{"formula": "ordered Sn0.5Ge0.25Si0.25", "sg": "I-42d, tetragonal", "xc": "hybrid DFT (HSE06)", "lattice thermal conductivity in its best direction at 300 K by the Boltzmann equation in HSE06 [W/(m K)]": 62.94}
{"formula": "AlLiO4Ti", "sg": "Imma, orthorhombic", "case": "temperature: 300", "xc": "hybrid DFT (HSE06)", "lattice thermal conductivity in its best direction at 300 K by the Boltzmann equation in HSE06 [W/(m K)]": 9.42, "mean lattice thermal conductivity with one isotope of each element at 300 K by the Boltzmann equation in HSE06 [W/(m K)]": 6.21, "share of the heat-carrying phonons' scattering that is by four-phonon collisions at 300 K by the Boltzmann equation in HSE06 [%]": 19.1, "free path beyond which half of the heat is carried at 300 K by the Boltzmann equation in HSE06 [nm]": 8.1, "lattice thermal conductivity along a at 300 K by the Boltzmann equation in HSE06 [W/(m K)]": 4.86, "lattice thermal conductivity along b at 300 K by the Boltzmann equation in HSE06 [W/(m K)]": 9.42}
{"formula": "ordered HfSe1.5S1.5", "sg": "Pm, monoclinic", "case": "temperature: 300", "xc": "HSE06+D3", "lattice thermal conductivity in its best direction at 300 K by the Boltzmann equation in HSE06 [W/(m K)]": 17.59, "mean lattice thermal conductivity with one isotope of each element at 300 K by the Boltzmann equation in HSE06 [W/(m K)]": 9.49, "share of the heat-carrying phonons' scattering that is by four-phonon collisions at 300 K by the Boltzmann equation in HSE06 [%]": 6.6, "free path beyond which half of the heat is carried at 300 K by the Boltzmann equation in HSE06 [nm]": 66.3, "lattice thermal conductivity along a at 300 K by the Boltzmann equation in HSE06 [W/(m K)]": 8.74, "lattice thermal conductivity along b at 300 K by the Boltzmann equation in HSE06 [W/(m K)]": 17.59}
{"formula": "CaO9Sb4", "sg": "P2/c, monoclinic", "xc": "hybrid DFT (HSE06)", "lattice thermal conductivity in its best direction at 300 K by the Boltzmann equation in HSE06 [W/(m K)]": 3.06}
{"formula": "Mg6Se5S", "sg": "P31m", "case": "temperature: 300", "xc": "hybrid DFT (HSE06)", "lattice thermal conductivity in its best direction at 300 K by the Boltzmann equation in HSE06 [W/(m K)]": 14.47, "mean lattice thermal conductivity with one isotope of each element at 300 K by the Boltzmann equation in HSE06 [W/(m K)]": 13.89, "share of the heat-carrying phonons' scattering that is by four-phonon collisions in HSE06 at 300 K [%]": 12.2, "free path beyond which half of the heat is carried at 300 K by the Boltzmann equation in HSE06 [nm]": 122.4, "lattice thermal conductivity along a at 300 K by the Boltzmann equation in HSE06 [W/(m K)]": 12.52, "lattice thermal conductivity along b at 300 K by the Boltzmann equation in HSE06 [W/(m K)]": 12.52}
{"formula": "CN2O2Tm2", "sg": "P-3m1, trigonal", "case": "temperature: 300", "xc": "hybrid DFT (HSE06)", "lattice thermal conductivity in its best direction at 300 K by the Boltzmann equation in HSE06 [W/(m K)]": 9.19, "mean lattice thermal conductivity with one isotope of each element at 300 K by the Boltzmann equation in HSE06 [W/(m K)]": 8.26, "share of the heat-carrying phonons' scattering that is by four-phonon collisions at 300 K by the Boltzmann equation in HSE06 [%]": 10.9, "free path beyond which half of the heat is carried at 300 K by the Boltzmann equation in HSE06 [nm]": 28.1, "lattice thermal conductivity along a at 300 K by the Boltzmann equation in HSE06 [W/(m K)]": 9.19, "lattice thermal conductivity along b at 300 K by the Boltzmann equation in HSE06 [W/(m K)]": 9.19}
{"formula": "magnesium metaborate", "sg": "Pbcn, orthorhombic", "case": "temperature: 300", "xc": "hybrid DFT (HSE06)", "lattice thermal conductivity in its best direction at 300 K by the Boltzmann equation in HSE06 [W/(m K)]": 12.09, "mean lattice thermal conductivity with one isotope of each element at 300 K by the Boltzmann equation in HSE06 [W/(m K)]": 7.01, "share of the heat-carrying phonons' scattering that is by four-phonon collisions at 300 K by the Boltzmann equation in HSE06 [%]": 12.5, "free path beyond which half of the heat is carried at 300 K by the Boltzmann equation in HSE06 [nm]": 6.4, "lattice thermal conductivity along a at 300 K by the Boltzmann equation in HSE06 [W/(m K)]": 3.73, "lattice thermal conductivity along b at 300 K by the Boltzmann equation in HSE06 [W/(m K)]": 12.09}
{"formula": "GaO3Sc", "sg": "R-3, rhombohedral", "xc": "hybrid DFT (HSE06)", "lattice thermal conductivity in its best direction at 300 K by the Boltzmann equation in HSE06 [W/(m K)]": 10.84}
{"formula": "BiGaO3", "sg": "Pcca", "case": "temperature: 300", "xc": "hybrid DFT (HSE06)", "lattice thermal conductivity in its best direction at 300 K by the Boltzmann equation in HSE06 [W/(m K)]": 4.33, "mean lattice thermal conductivity with one isotope of each element at 300 K by the Boltzmann equation in HSE06 [W/(m K)]": 2.92, "share of the heat-carrying phonons' scattering that is by four-phonon collisions at 300 K by the Boltzmann equation in HSE06 [%]": 13.0, "free path beyond which half of the heat is carried at 300 K by the Boltzmann equation in HSE06 [nm]": 11.3, "lattice thermal conductivity along a at 300 K by the Boltzmann equation in HSE06 [W/(m K)]": 4.33, "lattice thermal conductivity along b at 300 K by the Boltzmann equation in HSE06 [W/(m K)]": 2.72}
{"formula": "Ba6HfO8", "sg": "Fm-3m, cubic", "case": "temperature: 300", "xc": "hybrid DFT (HSE06)", "lattice thermal conductivity in its best direction at 300 K by the Boltzmann equation in HSE06 [W/(m K)]": 1.70, "mean lattice thermal conductivity with one isotope of each element at 300 K by the Boltzmann equation in HSE06 [W/(m K)]": 1.71, "share of the heat-carrying phonons' scattering that is by four-phonon collisions at 300 K by the Boltzmann equation in HSE06 [%]": 14.0, "free path beyond which half of the heat is carried at 300 K by the Boltzmann equation in HSE06 [nm]": 4.9, "lattice thermal conductivity along a at 300 K by the Boltzmann equation in HSE06 [W/(m K)]": 1.70, "lattice thermal conductivity along b at 300 K by the Boltzmann equation in HSE06 [W/(m K)]": 1.70}
{"formula": "strontium metaniobate", "sg": "Pbcn, orthorhombic", "xc": "hybrid DFT (HSE06)", "lattice thermal conductivity in its best direction at 300 K by the Boltzmann equation in HSE06 [W/(m K)]": 4.79}
{"formula": "barium tritelluride", "sg": "P-42_1m, tetragonal", "xc": "hybrid DFT (HSE06)", "lattice thermal conductivity in its best direction at 300 K by the Boltzmann equation in HSE06 [W/(m K)]": 0.66}
{"formula": "Na2CdSnS4", "sg": "I-4", "xc": "hybrid DFT (HSE06)", "lattice thermal conductivity in its best direction at 300 K by the Boltzmann equation in HSE06 [W/(m K)]": 2.52, "rise in the lattice thermal conductivity in HSE06 at 300 K with one isotope of each element [%]": 0.53}
{"formula": "MgHgTe2", "sg": "R3m", "case": "temperature: 300", "xc": "hybrid DFT (HSE06)", "lattice thermal conductivity in its best direction at 300 K by the Boltzmann equation in HSE06 [W/(m K)]": 2.74, "mean lattice thermal conductivity with one isotope of each element at 300 K by the Boltzmann equation in HSE06 [W/(m K)]": 2.51, "share of the heat-carrying phonons' scattering that is by four-phonon collisions at 300 K by the Boltzmann equation in HSE06 [%]": 29.0, "free path beyond which half of the heat is carried at 300 K by the Boltzmann equation in HSE06 [nm]": 54.1, "lattice thermal conductivity along a at 300 K by the Boltzmann equation in HSE06 [W/(m K)]": 2.74, "lattice thermal conductivity along b at 300 K by the Boltzmann equation in HSE06 [W/(m K)]": 2.74}
{"formula": "AlIn2P3", "sg": "Imm2, orthorhombic", "case": "temperature: 300, grain: 20", "xc": "hybrid DFT (HSE06)", "lattice thermal conductivity in its best direction at 300 K by the Boltzmann equation in HSE06 [W/(m K)]": 42.50, "mean lattice thermal conductivity with one isotope of each element at 300 K by the Boltzmann equation in HSE06 [W/(m K)]": 35.33, "share of the heat-carrying phonons' scattering that is by four-phonon collisions at 300 K by the Boltzmann equation in HSE06 [%]": 10.8, "free path beyond which half of the heat is carried at 300 K by the Boltzmann equation in HSE06 [nm]": 562.1, "lattice thermal conductivity along a at 300 K by the Boltzmann equation in HSE06 [W/(m K)]": 42.50, "lattice thermal conductivity along b at 300 K by the Boltzmann equation in HSE06 [W/(m K)]": 31.86}
{"formula": "AlBaLaO4", "sg": "P2_12_12_1, orthorhombic", "xc": "hybrid DFT (HSE06)", "lattice thermal conductivity in its best direction at 300 K by the Boltzmann equation in HSE06 [W/(m K)]": 2.01}
{"formula": "ordered Mg0.5Zn0.5S", "sg": "Pna2_1, orthorhombic", "case": "temperature: 300", "xc": "hybrid DFT (HSE06)", "lattice thermal conductivity in its best direction at 300 K by the Boltzmann equation in HSE06 [W/(m K)]": 13.42, "mean lattice thermal conductivity with one isotope of each element at 300 K by the Boltzmann equation in HSE06 [W/(m K)]": 13.32, "share of the heat-carrying phonons' scattering that is by four-phonon collisions at 300 K by the Boltzmann equation in HSE06 [%]": 8.3, "free path beyond which half of the heat is carried at 300 K by the Boltzmann equation in HSE06 [nm]": 172.2, "lattice thermal conductivity along a at 300 K by the Boltzmann equation in HSE06 [W/(m K)]": 12.33, "lattice thermal conductivity along b at 300 K by the Boltzmann equation in HSE06 [W/(m K)]": 12.88}
{"formula": "MgHgZn2S4", "sg": "I-42m", "xc": "hybrid DFT (HSE06)", "lattice thermal conductivity in its best direction at 300 K by the Boltzmann equation in HSE06 [W/(m K)]": 5.13}
{"formula": "BeK4P2", "sg": "R-3m, rhombohedral", "case": "temperature: 300", "xc": "HSE06+D3", "lattice thermal conductivity in its best direction at 300 K by the Boltzmann equation in HSE06 [W/(m K)]": 2.18, "mean lattice thermal conductivity with one isotope of each element at 300 K by the Boltzmann equation in HSE06 [W/(m K)]": 2.08, "share of the heat-carrying phonons' scattering that is by four-phonon collisions at 300 K by the Boltzmann equation in HSE06 [%]": 10.8, "free path beyond which half of the heat is carried at 300 K by the Boltzmann equation in HSE06 [nm]": 16.4, "lattice thermal conductivity along a at 300 K by the Boltzmann equation in HSE06 [W/(m K)]": 2.18, "lattice thermal conductivity along b at 300 K by the Boltzmann equation in HSE06 [W/(m K)]": 2.18}
{"formula": "chalcopyrite cadmium germanium diarsenide", "sg": "I-42d, tetragonal", "case": "temperature: 300", "xc": "hybrid DFT (HSE06)", "remark": "k-mesh untested", "lattice thermal conductivity in its best direction at 300 K by the Boltzmann equation in HSE06 [W/(m K)]": 8.01, "mean lattice thermal conductivity with one isotope of each element at 300 K by the Boltzmann equation in HSE06 [W/(m K)]": 8.02, "lattice thermal conductivity along a at 300 K by the Boltzmann equation in HSE06 [W/(m K)]": 7.88, "lattice thermal conductivity along b at 300 K by the Boltzmann equation in HSE06 [W/(m K)]": 7.88, "lattice thermal conductivity along c at 300 K by the Boltzmann equation in HSE06 [W/(m K)]": 8.01, "experiment": "thermal conductivity = 4.18 W/(m K) (single crystal, in the basal plane), thermal conductivity = 4.8 W/(m K)"}
{"formula": "corundum (aluminum(III) oxide)", "xc": "hybrid DFT (HSE06)", "lattice thermal conductivity in its best direction at 300 K by the Boltzmann equation in HSE06 [W/(m K)]": 38.11}
{"formula": "n = 2 Ruddlesden–Popper O7Sr3Ti2", "xc": "hybrid DFT (HSE06)", "lattice thermal conductivity in its best direction at 300 K by the Boltzmann equation in HSE06 [W/(m K)]": 5.34}
{"formula": "Be2Te3Zn", "sg": "Imm2, orthorhombic", "case": "temperature: 300", "xc": "hybrid DFT (HSE06)", "lattice thermal conductivity in its best direction at 300 K by the Boltzmann equation in HSE06 [W/(m K)]": 25.10, "mean lattice thermal conductivity with one isotope of each element at 300 K by the Boltzmann equation in HSE06 [W/(m K)]": 23.60, "share of the heat-carrying phonons' scattering that is by four-phonon collisions at 300 K by the Boltzmann equation in HSE06 [%]": 8.2, "free path beyond which half of the heat is carried at 300 K by the Boltzmann equation in HSE06 [nm]": 167.3, "lattice thermal conductivity along a at 300 K by the Boltzmann equation in HSE06 [W/(m K)]": 18.88, "lattice thermal conductivity along b at 300 K by the Boltzmann equation in HSE06 [W/(m K)]": 25.10}
{"formula": "ruthenium tetraphosphide", "sg": "C222_1, orthorhombic", "case": "temperature: 300", "xc": "hybrid DFT (HSE06)", "lattice thermal conductivity in its best direction at 300 K by the Boltzmann equation in HSE06 [W/(m K)]": 42.19, "mean lattice thermal conductivity with one isotope of each element at 300 K by the Boltzmann equation in HSE06 [W/(m K)]": 38.32, "share of the heat-carrying phonons' scattering that is by four-phonon collisions at 300 K by the Boltzmann equation in HSE06 [%]": 1.6, "free path beyond which half of the heat is carried at 300 K by the Boltzmann equation in HSE06 [nm]": 122.6, "lattice thermal conductivity along a at 300 K by the Boltzmann equation in HSE06 [W/(m K)]": 42.19, "lattice thermal conductivity along b at 300 K by the Boltzmann equation in HSE06 [W/(m K)]": 37.00}